{"formula": "gaseous VO(OiPr)", "case": "name: isopropoxooxovanadium", "xc": "binary-encounter-Bethe (BEB) theory on G0W0 levels//ωB97X-D3(BJ)", "remark": "not checked against measurements", "electron-impact total ionization cross section (TICS) at 70 eV [Å²]": 16.3, "electron-impact total ionization cross section (TICS) at 100 eV [Å²]": 16.3, "electron-impact total ionization cross section (TICS) at 200 eV [Å²]": 13.4, "electron-impact total ionization cross section (TICS) at 500 eV [Å²]": 8.16, "electron-impact total ionization cross section (TICS) at 1000 eV [Å²]": 5.02}
{"formula": "gaseous Cr(OH)2", "case": "name: dihydroxochromium", "xc": "binary-encounter-Bethe (BEB) theory on G0W0 levels//ωB97X-D3(BJ)", "remark": "not checked against measurements", "electron-impact total ionization cross section (TICS) at 70 eV [Å²]": 8.24, "electron-impact total ionization cross section (TICS) at 100 eV [Å²]": 8.41, "electron-impact total ionization cross section (TICS) at 200 eV [Å²]": 7.30, "electron-impact total ionization cross section (TICS) at 500 eV [Å²]": 4.65, "electron-impact total ionization cross section (TICS) at 1000 eV [Å²]": 2.92}
{"formula": "gaseous SnCl2(OiPr)", "case": "name: dichloro(isopropoxo)tin", "xc": "binary-encounter-Bethe (BEB) theory on G0W0 levels//ωB97X-D3(BJ)", "remark": "not checked against measurements", "electron-impact total ionization cross section (TICS) at 70 eV [Å²]": 20.9, "electron-impact total ionization cross section (TICS) at 100 eV [Å²]": 20.2, "electron-impact total ionization cross section (TICS) at 200 eV [Å²]": 15.7, "electron-impact total ionization cross section (TICS) at 500 eV [Å²]": 9.10, "electron-impact total ionization cross section (TICS) at 1000 eV [Å²]": 5.48}
{"formula": "gaseous Ti(NMe2)3(O2CH)", "case": "name: tris(dimethylamido)(formato)titanium", "xc": "binary-encounter-Bethe (BEB) theory on G0W0 levels//ωB97X-D3(BJ)", "remark": "not checked against measurements", "electron-impact total ionization cross section (TICS) at 70 eV [Å²]": 35.6, "electron-impact total ionization cross section (TICS) at 100 eV [Å²]": 35.0, "electron-impact total ionization cross section (TICS) at 200 eV [Å²]": 28.2, "electron-impact total ionization cross section (TICS) at 500 eV [Å²]": 16.8, "electron-impact total ionization cross section (TICS) at 1000 eV [Å²]": 10.2}
{"formula": "gaseous Fe(O2CH)2", "case": "name: bis(formato)iron", "xc": "binary-encounter-Bethe (BEB) theory on G0W0 levels//ωB97X-D3(BJ)", "remark": "not checked against measurements", "electron-impact total ionization cross section (TICS) at 70 eV [Å²]": 12.8, "electron-impact total ionization cross section (TICS) at 100 eV [Å²]": 13.3, "electron-impact total ionization cross section (TICS) at 200 eV [Å²]": 11.8, "electron-impact total ionization cross section (TICS) at 500 eV [Å²]": 7.64, "electron-impact total ionization cross section (TICS) at 1000 eV [Å²]": 4.84}
{"formula": "gaseous RuBr(CO)2", "case": "name: bromodicarbonylruthenium", "xc": "binary-encounter-Bethe (BEB) theory on G0W0 levels//ωB97X-D3(BJ)", "remark": "not checked against measurements", "electron-impact total ionization cross section (TICS) at 70 eV [Å²]": 15.7, "electron-impact total ionization cross section (TICS) at 100 eV [Å²]": 15.5, "electron-impact total ionization cross section (TICS) at 200 eV [Å²]": 12.6, "electron-impact total ionization cross section (TICS) at 500 eV [Å²]": 7.58, "electron-impact total ionization cross section (TICS) at 1000 eV [Å²]": 4.65}
{"formula": "gaseous CrBr2", "case": "name: chromium dibromide", "xc": "binary-encounter-Bethe (BEB) theory on G0W0 levels//ωB97X-D3(BJ)", "remark": "not checked against measurements", "electron-impact total ionization cross section (TICS) at 70 eV [Å²]": 12.0, "electron-impact total ionization cross section (TICS) at 100 eV [Å²]": 11.5, "electron-impact total ionization cross section (TICS) at 200 eV [Å²]": 9.05, "electron-impact total ionization cross section (TICS) at 500 eV [Å²]": 5.32, "electron-impact total ionization cross section (TICS) at 1000 eV [Å²]": 3.23}
{"formula": "gaseous MoO2(NMe2)2", "case": "name: bis(dimethylamido)dioxomolybdenum", "xc": "binary-encounter-Bethe (BEB) theory on G0W0 levels//ωB97X-D3(BJ)", "remark": "not checked against measurements", "electron-impact total ionization cross section (TICS) at 70 eV [Å²]": 24.6, "electron-impact total ionization cross section (TICS) at 100 eV [Å²]": 24.3, "electron-impact total ionization cross section (TICS) at 200 eV [Å²]": 19.8, "electron-impact total ionization cross section (TICS) at 500 eV [Å²]": 11.9, "electron-impact total ionization cross section (TICS) at 1000 eV [Å²]": 7.24}
{"formula": "gaseous Zn(OiPr)", "case": "name: isopropoxozinc", "xc": "binary-encounter-Bethe (BEB) theory on G0W0 levels//ωB97X-D3(BJ)", "remark": "not checked against measurements", "electron-impact total ionization cross section (TICS) at 70 eV [Å²]": 13.6, "electron-impact total ionization cross section (TICS) at 100 eV [Å²]": 13.6, "electron-impact total ionization cross section (TICS) at 200 eV [Å²]": 11.4, "electron-impact total ionization cross section (TICS) at 500 eV [Å²]": 7.14, "electron-impact total ionization cross section (TICS) at 1000 eV [Å²]": 4.49}
{"formula": "gaseous LaH(OEt)2", "case": "name: diethoxohydridolanthanum", "xc": "binary-encounter-Bethe (BEB) theory on Hartree-Fock orbitals with an ωB97M-V threshold", "remark": "not checked against measurements", "electron-impact total ionization cross section (TICS) at 70 eV [Å²]": 19.8, "electron-impact total ionization cross section (TICS) at 100 eV [Å²]": 19.4, "electron-impact total ionization cross section (TICS) at 200 eV [Å²]": 15.5, "electron-impact total ionization cross section (TICS) at 500 eV [Å²]": 9.19, "electron-impact total ionization cross section (TICS) at 1000 eV [Å²]": 5.59}
{"formula": "gaseous PhCOOH", "case": "name: benzoic acid", "xc": "binary-encounter-Bethe (BEB) theory on G0W0 levels//ωB97X-D3(BJ)", "remark": "not checked against measurements", "electron-impact total ionization cross section (TICS) at 70 eV [Å²]": 18.4, "electron-impact total ionization cross section (TICS) at 100 eV [Å²]": 18.2, "electron-impact total ionization cross section (TICS) at 200 eV [Å²]": 14.8, "electron-impact total ionization cross section (TICS) at 500 eV [Å²]": 8.85, "electron-impact total ionization cross section (TICS) at 1000 eV [Å²]": 5.41}
{"formula": "gaseous AlPhCl", "case": "name: chloro(phenyl)aluminium", "xc": "binary-encounter-Bethe (BEB) theory on G0W0 levels//ωB97X-D3(BJ)", "remark": "not checked against measurements", "electron-impact total ionization cross section (TICS) at 70 eV [Å²]": 20.8, "electron-impact total ionization cross section (TICS) at 100 eV [Å²]": 19.8, "electron-impact total ionization cross section (TICS) at 200 eV [Å²]": 15.2, "electron-impact total ionization cross section (TICS) at 500 eV [Å²]": 8.71, "electron-impact total ionization cross section (TICS) at 1000 eV [Å²]": 5.23}
{"formula": "gaseous SiH(OEt)", "case": "name: ethoxohydridosilicon", "xc": "binary-encounter-Bethe (BEB) theory on G0W0 levels//ωB97X-D3(BJ)", "remark": "not checked against measurements", "electron-impact total ionization cross section (TICS) at 70 eV [Å²]": 11.4, "electron-impact total ionization cross section (TICS) at 100 eV [Å²]": 11.0, "electron-impact total ionization cross section (TICS) at 200 eV [Å²]": 8.61, "electron-impact total ionization cross section (TICS) at 500 eV [Å²]": 5.01, "electron-impact total ionization cross section (TICS) at 1000 eV [Å²]": 3.02}
{"formula": "gaseous BiBr2", "case": "name: bismuth dibromide", "xc": "binary-encounter-Bethe (BEB) theory on G0W0 levels//ωB97X-D3(BJ)", "remark": "not checked against measurements", "electron-impact total ionization cross section (TICS) at 70 eV [Å²]": 13.8, "electron-impact total ionization cross section (TICS) at 100 eV [Å²]": 12.6, "electron-impact total ionization cross section (TICS) at 200 eV [Å²]": 9.12, "electron-impact total ionization cross section (TICS) at 500 eV [Å²]": 4.98, "electron-impact total ionization cross section (TICS) at 1000 eV [Å²]": 2.93}
{"formula": "gaseous B(OMe)2", "case": "name: dimethoxoboron", "xc": "binary-encounter-Bethe (BEB) theory on G0W0 levels//ωB97X-D3(BJ)", "remark": "not checked against measurements", "electron-impact total ionization cross section (TICS) at 70 eV [Å²]": 11.1, "electron-impact total ionization cross section (TICS) at 100 eV [Å²]": 11.1, "electron-impact total ionization cross section (TICS) at 200 eV [Å²]": 9.06, "electron-impact total ionization cross section (TICS) at 500 eV [Å²]": 5.46, "electron-impact total ionization cross section (TICS) at 1000 eV [Å²]": 3.34}
{"formula": "gaseous GeCl3(acac)", "case": "name: (acetylacetonato)trichlorogermane", "xc": "binary-encounter-Bethe (BEB) theory on G0W0 levels//ωB97X-D3(BJ)", "remark": "not checked against measurements", "electron-impact total ionization cross section (TICS) at 70 eV [Å²]": 28.3, "electron-impact total ionization cross section (TICS) at 100 eV [Å²]": 27.6, "electron-impact total ionization cross section (TICS) at 200 eV [Å²]": 21.8, "electron-impact total ionization cross section (TICS) at 500 eV [Å²]": 12.8, "electron-impact total ionization cross section (TICS) at 1000 eV [Å²]": 7.73}